Ca2La2Zn3 in #166 / DFT-r2SCAN / nearest neighbours (La–Zn): 3.14 Å / nearest neighbours (Ca–Zn): 3.19 Å
Ba6Ge2NF in P21/c / r2SCAN+rVV10 / distance to the next valence band: 0.00 eV